Simulation summary

Within r2SCAN+rVV10//rev-vdW-DF2, Al(CH3CH(CH2)CH3)3 adsorbed on Al-terminated θ-CuAl2(001) (remark: the same calculation in rev-vdW-DF2 missed its lab check on binding energies; some starts fell apart, so it may be short-lived) is found to have a harmonic Gibbs free energy of adsorption at 10 Pa and 200 °C of 0.07 eV, a harmonic Gibbs free energy of adsorption at 10 Pa and 300 °C of 0.36 eV and a harmonic Gibbs free energy of adsorption at 10 Pa and 400 °C of 0.66 eV.